[HSE06] Zr6N6TeS2 [P-31m]: theoretical VBM–CBM gap = 1.09 eV